Computed values

Within LC-ωPBE-D3(BJ)/SMD//B3LYP-D4 with no outer waters, the aqueous conversion of [Ca(C6H5O7)(OH)(H2O)3]²⁻ (distorted capped trigonal prismatic, singlet, ligand bound by 1 alcohol OH and 2 carboxyl O, protonated at coordinated alcohol O) to [Ca(C6H4O7)(H2O)5]²⁻ (capped trigonal prismatic, singlet, ligand bound by 1 alcohol O and 1 carboxyl O) (balanced by liquid water; ligand, in any protonation state: citrate) (remark: not checked against measurements) is found to have a standard Gibbs energy change at 25 °C of 34.0 kJ/mol.
the aqueous conversion of [Hg(C3H2O4)2(H2O)]²⁻ (distorted seesaw, singlet, ligand bound by 3 carboxyl O) to [Hg(C3H2O4)2]²⁻ (tetrahedral, singlet, ligand bound by 4 carboxyl O) (balanced by liquid water; ligand, in any protonation state: malonate) was studied in r2SCAN-D4/SMD//B3LYP-D4 with no outer waters (remark: not checked against measurements), where its standard Gibbs energy change at 25 °C equals 6.8 kJ/mol.
Within PBE0-D3(BJ)/SMD//B3LYP-D4 with no outer waters, the aqueous conversion of [Sc(C5H7O2)(OH)(H2O)3]⁺ (octahedral, singlet, ligand bound by 2 carbonyl O) to [Sc(C5H7O2)(OH)(H2O)4]⁺ (pentagonal bipyramidal, singlet, ligand bound by 2 carbonyl O) (balanced by liquid water; ligand, in any protonation state: acetylacetonate) (remark: not checked against measurements) is found to have a standard Gibbs energy change at 25 °C of 18.4 kJ/mol.
the aqueous conversion of [Cr(SO4)(OH)(H2O)4] (octahedral, quartet, ligand bound by 1 sulfuryl O) to [Cr(SO4)(OH)(H2O)3] (octahedral, quartet, ligand bound by 2 sulfuryl O) (balanced by liquid water; ligand, in any protonation state: sulfate) was studied in LC-ωPBE-D3(BJ)/SMD//B3LYP-D4 with no outer waters (remark: not checked against measurements), where its standard Gibbs energy change at 25 °C equals 13.6 kJ/mol.